DFT results

According to GGA-PBEsol, Hg4Cd2Se3S3 (space group P1) has a volume of 26.8 Å³/atom.

According to r²SCAN, Ta2Si3Ge5 (space group R3m) has a volume of 22.6 Å³/atom.

According to AM05, PdRb2F3Br (space group Amm2) has a volume of 23.3 Å³/atom.

At the DFT-LDA level, Zn5CdSe2Te4 (space group P3m1) shows a volume of 26.4 Å³/atom.

At the DFT-LDA level, GePb2C2Sn (space group I-4m2) shows a volume of 21.6 Å³/atom.

At the r²SCAN level, IrCoHf2Zr2Si4 (space group C222) shows a volume of 16.9 Å³/atom.

According to HSE, TaGe (space group Cmmm) has a volume of 18.1 Å³/atom.

According to r²SCAN, ZnPbAs2 (space group I-42d) (at 2 GPa) has a volume of 25.8 Å³/atom.

At the r²SCAN level, Zr4TeSe3 (space group I4mm) shows a volume of 23.0 Å³/atom.

At the GGA-PBEsol level, MgCd2S2Se (space group I-4m2) (+2.4% biaxial strain in the (001) plane) shows a volume of 25.3 Å³/atom.

At the GGA-PBEsol level, NiTa (space group P4/nmm) ((001)-plane biaxial strain: +1.5%) shows a volume of 14.3 Å³/atom.

At the HSE level, Al4Pt2Ru (space group R-3m) ([0001] axis strained uniaxially by -2%) shows a volume of 14.8 Å³/atom.